DFT results

Q: What does PBEsol on HSE06 geometries give for Au at a substitutional site complexed with O in an interstitial position in diamond cubic Si (charge 0, spin 1/2, about Cs symmetry, nucleus: Si with 4 Si at 2.35 to 2.36 Å, 2.36 Å from the atom with the most spin, mean of 2 alike) (remark: the isotropic part lacks core polarization)?
A: The ²⁹Si Fermi contact term is -14.2 MHz and the b(²⁹Si) (A∥ = a + 2b) is -3.79 MHz.